Computed values

Task: estimate the PBEsol result for Hf₂PdZn (space group Fm3̄m, cubic).
Answer: formation enthalpy -0.35 eV per atom

Task: estimate the PBEsol result for Mn4NbPtC2 (space group Immm).
Answer: formation enthalpy -0.24 eV per atom